{"compound": "La2MgIn9", "space_group": "No. 164", "method": "DFT-PBE", "mean density of states in a window of roughly ±0.4 eV centred on EF [states/eV per atom]": 0.510, "Voigt–Reuss–Hill shear modulus [GPa]": 23.66, "VRH-averaged elastic modulus E [GPa]": 60.45, "highest phonon frequency at q = 0 for the cell used in the calculation [cm⁻¹]": 142.7, "energy of mixing ΔE_mix (reference states: LaIn3 and MgIn3, both in space group Pm-3m) [meV atom⁻¹]": 26.84, "ν_VRH": 0.277}
{"compound": "SrHg (110)", "space_group": "No. 221", "system": "11.4 Å thick film", "method": "RPBE", "vacuum work function [eV]": 1.03}
{"compound": "In (110)", "space_group": "No. 229", "system": "16.2 Å thick film", "method": "PBEsol+SOC", "mean density of states in a window of roughly ±0.2 eV centred on EF [states/eV per atom]": 0.554}
{"compound": "InAlGa2P4", "space_group": "Cm", "method": "SevenNet-l3i5 (machine-learned potential)", "energy of mixing ΔE_mix (reference states: InGa3P4 and InAl3P4, both in space group Cm) [meV atom⁻¹]": -3.631}